- orthorhombic Ag₄Al₃ (Immm), (001) in-plane biaxial strain of +2%, no out-of-plane cell relaxation: GGA-PBEsol D(E) averaged from about 0.2 eV below to about 0.2 eV above EF 0.288 states/eV per atom, strain-induced change in total energy 8.398 meV per atom, direction-averaged in-plane stress σip (positive for tension) 4.006 GPa